DFT results

[PBEsol] SrCu3O4 (strontium copper oxide) [Pm-3n], Ga at the Cu position (GaCu), sublattice concentration 1/12: substitution energy = -1.74 eV
[HSE06] CdHgZnTe3 (cadmium mercury zinc telluride) [P3m1], In at the Zn position (InZn) (site 2 of 2), sublattice concentration 1/8 (remark: doubtful: it includes the strain energy of another functional's geometry): substitution energy = 1.02 eV
[HSE06] HfZr2Cu intermetallic [P4/mmm], Ta at the Hf position (TaHf), sublattice concentration 1/8: substitution energy = 0.28 eV
[r2SCAN] HfTi5C2N4 [Pmm2], Zr at the Ti position (ZrTi) (site 5 of 5), sublattice concentration 1/20: substitution energy = 0.16 eV
[r²SCAN+SOC] delafossite AgAlO2 [R-3m], Zn at the Ag position (ZnAg), sublattice concentration 1/7 (remark: doubtful: it includes the strain energy of another functional's geometry): substitution energy = 0.16 eV
[HSE06] Hg3Se2Te [Pmm2], Sb at the Te position (SbTe), sublattice concentration 1/4 (remark: doubtful: it includes the strain energy of another functional's geometry): substitution energy = 1.28 eV
[r2SCAN] RhSi3As2 [P1], Pt at the Rh position (PtRh) (site 2 of 2), sublattice concentration 1/6: substitution energy = 0.26 eV
[PET-MAD-S 1.6 (machine-learned potential)] La3Ni4Ga2 intermetallic [C2/m], Cd at the Ga position (CdGa), sublattice concentration 1/6: substitution energy = 1.18 eV
[HSE06+D3(BJ)] 1T-SiTe2 [P-3m1], Ag substituting for Si, 1 in 9 (remark: doubtful: it includes the strain energy of another functional's geometry): substitution energy = 0.40 eV
[HSE06] Rb2TaF2Br4 [C2/m], Se at the Br position (SeBr) (site 2 of 2), sublattice concentration 1/16: substitution energy = 0.14 eV
[r2SCAN] PtAg8 intermetallic [I4/mmm], Pd at the Ag position (PdAg) (next to 10 Ag and 2 Pt), sublattice concentration 1/24: substitution energy = -0.18 eV
[r²SCAN+rVV10] Sb2Se2Te [R3m], Ge at the Sb position (GeSb) (next to 6 Se), sublattice concentration 1/14: substitution energy = 0.51 eV
[r2SCAN] Ba2NiP (barium nickel phosphide) [R3m], Sr at the Ba position (SrBa) (site 2 of 2), sublattice concentration 1/14: substitution energy = -0.04 eV
[LDA] Nb2Mn3Pt intermetallic [P63/mmc], Pd at the Pt position (PdPt), sublattice concentration 1/6 (remark: doubtful: it includes the strain energy of another functional's geometry): substitution energy = 0.96 eV
[LDA] In2Ga2Al3Sb7 (indium gallium aluminum antimonide) [P1], Si at the Sb position (SiSb) (site 3 of 7), sublattice concentration 1/14 (remark: doubtful: it includes the strain energy of another functional's geometry): substitution energy = 0.93 eV
[r2SCAN] ordered Cd0.5Hg0.5Se [P1], Au at the Hg position (AuHg) (site 1 of 2), sublattice concentration 1/8: substitution energy = 1.33 eV
[PET-OMat-S (machine-learned potential)] Pd9Au2Zn intermetallic [P4/mmm], Co at the Pd position (CoPd) (site 1 of 4), sublattice concentration 1/18: substitution energy = 0.42 eV
[HSE06] scheelite-type SrMoO4 [I41/a], K at the Sr position (KSr), sublattice concentration 1/8 (remark: doubtful: it includes the strain energy of another functional's geometry): substitution energy = 6.41 eV
[PET-MAD-S 1.6 (machine-learned potential)] δ-Cr, substitutional Na impurity (NaCr) (12-fold site), sublattice concentration 1/32: substitution energy = 4.33 eV
[r2SCAN] Th2S2SeH2, Bi at the Se position (BiSe) in a sheet, sublattice concentration 1/4: substitution energy = 4.03 eV
[MACE-MPA-0 (machine-learned potential)] alpha-As2Te3, Co at the As position (CoAs) (6-fold site), sublattice concentration 1/12 (remark: doubtful: it includes the strain energy of another functional's geometry): substitution energy = -0.04 eV
[MACE-MPA-0 (machine-learned potential)] In3Ga5P7As [Pmm2], Pb at the Ga position (PbGa) (site 4 of 5), sublattice concentration 1/10: substitution energy = 1.59 eV
[MACE-MPA-0 (machine-learned potential)] LiNbO3-type ZnSnO3, P at the Zn position (PZn), sublattice concentration 1/8: substitution energy = 2.29 eV
[optB88-vdW] Hf4CuGaC2 (hafnium copper gallium carbide) [P-6m2], Zn at the Cu position (ZnCu), sublattice concentration 1/4 (remark: doubtful: it includes the strain energy of another functional's geometry): substitution energy = -0.38 eV